DD-PBE0 on HSE06 geometries predicts that Ca on Ga's site next to a vacancy of N in wurtzite GaN (space group P63mc) (charge +1, spin 1/2, about Cs symmetry, nucleus: Ca with 3 N at 2.21 to 2.25 Å, part of the defect, 3.21 Å from the atom with the most spin) (remark: the isotropic part lacks core polarization) has a ⁴³Ca Fermi contact coupling of -39.1 MHz and an anisotropic ⁴³Ca hyperfine constant b (A∥ = a + 2b) of -5.26 MHz.

r²SCAN on HSE06 geometries gives the magnesium–calcium complex (Mg_Al–Ca_Al) in AlN (charge +1, spin 3/2, about Cs symmetry, nucleus: Ca with 5 N at 2.20 to 2.75 Å, part of the defect, 2.2 Å from the atom with the most spin) (remark: a state with opposed spins is lower; the ground state is unsure; the isotropic part lacks core polarization) a ⁴³Ca Fermi contact coupling of -17.4 MHz and an anisotropic ⁴³Ca hyperfine constant b (A∥ = a + 2b) of 2.44 MHz.